Compound  Space group  Case  Functional  Remark  Result
F in-diffusion at Sc-terminated ScSi(010)  -  axis convention c < a < b, 1.7 atoms/nm² of F, most stable adsorption site to most stable site at depth ≤ 2.15 Å  BEEF-vdW on rescaled rev-vdW-DF2 geometries  not checked against measurements; the saddle leads to a state with a displaced host atom  overall electronic energy barrier (w/o ZPVE) 3.72 eV
zinc-blende GaAs  F-43m  Au on Ga's site, in its lowest form at each charge  HSE06  -  triply degenerate eigenvalue of the elastic dipole tensor (q = -2, EF = Ev, > 0 for dilatation of the crystal) 2.8 eV
4H-SiC  -  complex of substitutional phosphorus on the carbon site and substitutional vanadium on the silicon site, 4H polytype, charge +1, spin 1/2, on the quasi-cubic site of C and the quasi-cubic site of Si, about Cs symmetry, nucleus: C with 3 Si at 1.86 Å and 1 V at 1.96 Å, 1.96 Å from the atom with the most spin, mean of 2 alike  HSE06  -  ¹³C Fermi contact term a -14.2 MHz; b(¹³C) (where A∥ = a + 2b) 2.86 MHz; atomic spin population (Voronoi partitioning) 0.004 electrons; s-orbital spin population in the atom's PAW sphere -0.002 electrons; Np↑ − Np↓ in the atom's PAW sphere -0.006 electrons
bixbyite In2O3  Ia-3  Hg on In's site, charge 0, spin 1/2, on the In site with 6 O at a mean 2.19 Å, about C2 symmetry, nucleus: In with 6 O at 2.16 to 2.19 Å, 2.19 Å from the atom with the most spin, mean of 2 alike  r²SCAN on HSE06 geometries  -  quadrupolar coupling constant CQ of ¹¹⁵In 149 MHz; atomic spin population (Voronoi partitioning) 0.000 electrons
amorphous In-Ga-Zn-O (In:Ga:Zn = 2:1:1)  -  O atom (neighbours Ga at 1.82 Å (which has 4 O), In at 2.07 Å (5 O), In at 2.17 Å (5 O)), defect-free, melt-quenched sample 5, broadened by 1 eV, energy scale aligned to the experimental peak of ZnO  r²SCAN with a full core hole  not checked against measurements; a learned potential made the glass  oxygen K-edge photoabsorption cross section at peak 1 of 2 1.17 Mb; σ_abs at O K-edge peak 2 of 2 0.41 Mb
regular Ge-Ge bond with added NH near the interface of nitrided GeO2 on Ge(001)  -  d_int = 1.1 Å (in Ge, from interface #2)  TASK  one site in one model; shallow levels aren't counted; a lower structure may be missing; the defect moves or rebonds away from this site  stable charge q for EV ≤ EF ≤ EC of Ge 0.00 e
Cu  Fm3̄m, #225  randomly distributed substitutional Ni on Cu sites, defect-to-lattice-site ratio 25.0:100  PBEsol  -  density of states at the Fermi level 0.49 states/(eV atom)
SiF₃CH₃* → SiF₂CH₃* + F* on Si-terminated HfSi(210) (b < c < a)  -  -  rev-vdW-DF2  not checked against measurements  ΔE_rxn (species adsorbed separately) -0.58 eV
amorphous SiO₂ with 4.1 × 10¹⁴ OH groups/cm²  -  reaction O-H* + O-Al(OiPr)2* → (O)2Al(OiPr)* + iPrOH (later ligand exchange; following O-H* + Al(OiPr)3 → O-Al(OiPr)2* + iPrOH; the grafted Al is bonded to one O and one OH of the surface), simulation cell of area 1.45 nm²  r²SCAN+rVV10  one patch of a glass that a learned potential made  vacuum-referenced highest occupied level of the unreacted slab -6.46 eV; energy of the slab's lowest unoccupied state relative to the vacuum level before reaction -1.66 eV; change in the supercell dipole moment along the outward surface normal from the pre-reaction surface to the TS 0.16 e Å
bixbyite Sc₂O₃  -  interstitial platinum atom  DD-RSH-CAM  -  Pt–O nearest-neighbour bond length for charge +4 2.00 Å; Pt–O nearest-neighbour bond length for charge +2 2.00 Å; Pt–O nearest-neighbour bond length for charge 0 1.98 Å
bare Ru(0001) surface  -  C atom (bonded to 2 C and 2 Co) of intact adsorbed dicobalt hexacarbonyl tert-butylacetylene, at a coverage of 0.63/nm²  r²SCAN on r²SCAN+rVV10 geometries  partly dissociated, with a bond stretched by over 18%  initial-state Bader charge of C (no core hole) -0.22 e; final-state partial charge on C from Bader analysis, including the charge of the core hole -1.06 e; Bader electrons gained by the adsorbate upon core-hole creation (overestimates the charge transfer) 0.93
Sc:HfO₂ in the antipolar Pbca phase, 6.25 cation% Sc, with compensating V_O on 1.56% of O sites  -  -3% biaxial strain relative to the polar phase's (111) plane, lowest-energy orientation for this phase, one Hf₃₀Sc₂O₆₃ SQS cell  r²SCAN+rVV10  -  volume/cation 31.91 Å³; half the trace of the in-plane stress tensor (tensile positive) -12.3 GPa
BiSbTe₃  P2/m, #10  substitutional molybdenum on the antimony site, atomically ordered alloy, each species in equilibrium with its pure elemental phase  HSE06  an unsure finite-size correction; a hybrid suits this metal reservoir poorly; not checked against measurements  formation energy (EF = Eg/2) 0.17 eV; energetically most favorable charge state, Fermi level halfway between VBM and CBM 0.00 e; ΔEf(q = 0) with the Fermi energy at the VBM 0.17 eV
Ta  Im3̄m, #229  titanium–vacancy pair, in the lowest-energy configuration along its migration path  RPBE  a rival form or path lies close; the same calculation in PBEsol missed its lab check  defect relaxation volume -8.9 Å³
β-Si3N4  P63/m  Pb on Si's site, charge -1, spin 1/2, about Cs symmetry, nucleus: Si with 4 N at 1.66 to 1.77 Å, 3.08 Å from the atom with the most spin, mean of 2 alike  HSE06  this charge is never the stable one; the isotropic part lacks core polarization  weakest principal silicon-29 hyperfine coupling 2.94 MHz; ²⁹Si A-tensor principal component of second-largest magnitude 6.26 MHz; silicon-29 hyperfine interaction along the principal axis of strongest coupling 6.96 MHz
Al2O3 on Si(001)  -  O atom (bonded to 3 Al at 1.72 to 2.02 Å; 2.4 Å from the defect's centre; 2.3 Å into the amorphous Al2O3 from the interface) at an O vacancy (charge 0; 3.8 Å into the amorphous Al2O3 from the interface) in a stack  HSE06 ΔSCF  atoms' shifts narrowly missed their lab check; one small model of the interface; includes a wider rearrangement of the stack  O 1s core-level shift relative to the same atom in the defect-free structure -0.94 eV
amorphous In-Zn oxide (In:Zn = 1:2)  -  O atom (bonded to 4 Zn at 1.92 to 2.14 Å), defect-free, quenched sample 7  r2SCAN  such values missed their lab check; a learned potential made the glass; the sign means little, as η is near 1  ¹⁷O NMR quadrupolar coupling parameter C_Q 2.29 MHz; asymmetry parameter η of the electric field gradient tensor 1
In and La co-doped wurtzite AlN (16.7% and 16.7% of cation sites, respectively)  -  stress-free, Al₃₂In₈La₈N₄₈ SQS supercell, one configuration, monodomain  PBEsol  the same calculation in r2SCAN+rVV10 missed its lab check  piezoelectric modulus d33 7.7 pm/V; piezoelectric modulus d31 -3.8 pm/V; piezoelectric modulus d15 -8.3 pm/V; effective thin-film piezoelectric constant d33,f, clamped in plane, along c 4.88 pm/V
VN  P6̄m2, #187  interstitial chlorine (Clᵢ) diffusion, stable configuration: substitutional Cl on the N sublattice plus the ejected N atom  r²SCAN+rVV10 on rescaled r²SCAN geometries  not checked against measurements; the lowest interstitial has a host atom off its site, which may take a high barrier to reach; in the undisturbed crystal it would dissolve less, bind to vacancies much more strongly and perhaps move faster; the small cell strains the interstitial, raising its energy; the small cell strains the saddle, raising its energy; a lower path may have been missed  [001] migration barrier ΔE_mig without zero-point vibrational energy (ZPVE) 5.12 eV; ZPE-corrected migration barrier in the [001] direction (ZPE from r2SCAN) 5.12 eV
wurtzite CdS  -  substitutional platinum on the cadmium site  r²SCAN+rVV10  this charge state isn't settled  Bader charge on Pt for defect charge state q = +1 0.45 e
Ga DB (As_2O back-bonded) near Al₂O₃/In₀.₅Ga₀.₅As(001) with cation termination  -  0.5 Å into the In0.5Ga0.5As from interface 1, the upper cation-terminated (001) face of In0.5Ga0.5As against Al2O3, total charge 0, reaction: Ga• + HF → Ga-F + H  RPBE  one path at one site in one model; the released atom ends up bonded, not free; an end point may not be fully relaxed; more than one step, with one saddle converged; not checked against measurements  saddle-point energy relative to the neutral dangling bond and HF at infinite separation 0.72 eV
zircon-type HfSiO₄  -  complex of substitutional fluorine on the oxygen site and an interstitial hydrogen atom, charge -1, spin 1/2, about C1 symmetry, nucleus: Si with 4 O at 1.62 to 1.63 Å, 2.98 Å from the atom with the most spin  r²SCAN on HSE06 geometries  this charge is never the stable one  atomic spin population (Voronoi partitioning) 0.003 electrons
MoN  Pnma, #62  interstitial bromine (Brᵢ) diffusion, Br on the N site with that atom kicked out in the ground state, along the fastest diffusion direction, [010]  r²SCAN + harmonic transition-state theory  not checked against measurements; the small cell strains the interstitial, raising its energy; the small cell strains the saddle, raising its energy; the barrier along one axis is at rougher settings; one hop wasn't confirmed by a DFT saddle, so a barrier may be higher; a lower path may have been missed; most of the impurity would be trapped at vacancies, so a measured diffusivity would be lower  log10 of the diffusion coefficient in m²/s at 100 °C -72.1; log10 of the diffusion coefficient in m²/s at 400 °C -43.2; log10 of the diffusion coefficient in m²/s at 800 °C -29.8; apparent activation energy of the diffusion coefficient at 400 °C 4.80 eV; common logarithm of the diffusion frequency factor D₀ in m²/s at 400 °C -7.3
reaction Co(tmeda)Cl2(g) + HCHO(g) → Co(s) + CH3N(CH3)CHCHN(CH3)CH3(g) + CO(g) + H2(g) + 2 HCl(g)  -  tmeda: tetramethylethylenediamine  ωB97M-V with measured sublimation enthalpies  this method missed its lab check  ΔH_rxn(298 K) 2.39 eV
the aqueous cleavage of the Ti-N bond of TiF3-NHTi(OH)3 (a cluster model of the oxidised surface of a nitride of Ti) by HCl  -  3 further explicit waters, etchant at 1 mol/L, its parts already together, a path on which the metal first binds the new group  PBE0-D3(BJ)/SMD//B3LYP-D4  this method missed its lab check; includes the metal's uptake of water; the metal may hold too few waters; forms with a further bridge, which can be much lower, were left out  free energy of the pre-reaction complex with respect to the isolated reactants at 25 °C -73.4 kJ mol⁻¹; Gibbs free energy change at 25 °C from the separated reactants to transition state 1 (Ti-Cl bond-forming step) -41.9 kJ mol⁻¹; ΔG(INT) relative to isolated reactants (bond unbroken, new metal-bound group other than H₂O, T = 25 °C) -76.5 kJ mol⁻¹; Gibbs free energy change ΔG on going from the separated reactants to the second TS (Ti–N scission) at 25 °C -34.9 kJ mol⁻¹; ΔG of the product complex vs. separated reactants (25 °C) -132.6 kJ mol⁻¹
product complex for the gas-phase ligand-exchange reaction Si(CH₃)₂(OCH₃)₂ + Al(CH₃)₃ → Si(CH₃)₃(OCH₃) + Al(CH₃O)(CH₃)₂  -  spin-zero state  ωB97X-D3(BJ)  -  entropy minus the summed entropies of the isolated reactants, all at 1 bar and 298 K -186.2 J/(mol K); internuclear distance R(O–Al) of the additional bond between the two reactant fragments 1.96 Å; order of the additional oxygen-aluminum bond between the two reacting species from Mayer analysis 0.45; overall charge on the first reactant's atoms by Hirshfeld (stockholder) partitioning 0.07 e
stibnite Sb₂S₃  -  substitutional phosphorus on the antimony site, Wyckoff 4c, CN = 6 (S), d_avg = 2.84 Å  HSE06  a lower state may be missing; a charge may not be stable  transition level ε(0/2−) measured from the VBM 1.56 eV; transition level ε(0/2−) measured down from the CBM 0.27 eV
amorphous In-Ga-Zn-O (In:Ga:Zn = 3:1:1)  -  O atom (bonded to 3 In and 1 Zn; 2.93 Å from the defect) at an O vacancy holding two H (charge 0; as two H on metals; the missing O was bonded to 2 In and 1 Ga; nearest metals In at 1.8 Å, Ga at 2.0 Å, In at 2.9 Å, Zn at 3.1 Å and In at 3.3 Å)  HSE06 on r²SCAN geometries  such values missed their lab check; a learned potential made the glass; includes a lasting rearrangement of the glass  ¹⁷O NMR quadrupolar coupling parameter C_Q -3.82 MHz
corundum (Al₂O₃)  -  substitutional osmium on the aluminum site, charge +3, spin 1, about C1 symmetry, nucleus: Al with 6 O at 1.78 to 2.17 Å, 2.92 Å from the atom with the most spin  PBEsol on HSE06 geometries  -  ²⁷Al quadrupolar coupling constant -4.57 MHz; atomic spin population (Voronoi partitioning) 0.006 electrons
sinoite (Si₂N₂O)  -  complex of a nitrogen-on-oxygen antisite and a nitrogen-on-oxygen antisite, charge -1, spin 1/2, about Cs symmetry, nucleus: O with 2 Si at 1.62 Å, 5.19 Å from the atom with the most spin, mean of 2 alike  PBEsol on HSE06 geometries  this charge is never the stable one  isotropic hyperfine interaction with the oxygen-17 nucleus -3.30 MHz; electron–nuclear dipolar coupling constant T for ¹⁷O (A∥ = A_iso + 2T) -0.59 MHz; electric quadrupole interaction constant eQV_zz/h of O-17 -5.00 MHz; atomic spin population (Voronoi partitioning) 0.004 electrons
reaction Ir(EtCp)(cod)* → Ir(cyclo[CCH2CH2CHCHCH2CH2CH])(EtCp)* + H* on Ir(211) precovered with 1.1 (EtCp) per nm²  -  1.82 nm² cell, cod: 1,5-cyclooctadiene  harmonic transition-state theory on optB88-vdW//rev-vdW-DF2  the same calculation in rev-vdW-DF2 missed its lab check on clean surfaces' barriers; the layer rearranges into a higher form than its reference, and a lower one may exist; an adsorbate's ring lies on the surface, and has nearly left its metal; the barrier may be far too high, as the path may not begin at the reactant's lowest pose; the search may have missed a lower arrangement of the layer; may be too fast, as any rise to the separated fragments isn't counted  log10 k_fwd (s⁻¹) at 200 °C 4.6; log10 k_fwd (s⁻¹) at 300 °C 6.1; log10 k_fwd (s⁻¹) at 400 °C 7.1
rutile GeO₂  -  substitutional carbon on the oxygen site, charge state -1, 1 unpaired electron, free-carrier scattering neglected, defect concentration 1 × 10²⁰ cm⁻³  HSE06 (partly with r²SCAN force constants) + T-matrix and Boltzmann transport  the same calculation in r2SCAN missed its lab check on dopants that give free carriers; the defect's scattering is probably a little low; leaves out scattering by the defect's spin or reorientation  mean phonon-defect scattering rate at 1.5 THz (force-constant perturbation only) 0.084 ns⁻¹; mean phonon-defect scattering rate at 2 THz (force-constant perturbation only) 0.26 ns⁻¹; mean phonon-defect scattering rate at 3 THz (force-constant perturbation only) 1.5 ns⁻¹; mean phonon-defect scattering rate at 4 THz (force-constant perturbation only) 11 ns⁻¹; mean phonon-defect scattering rate at 6 THz (force-constant perturbation only) 52 ns⁻¹; mean phonon-defect scattering rate at 8 THz (force-constant perturbation only) 34 ns⁻¹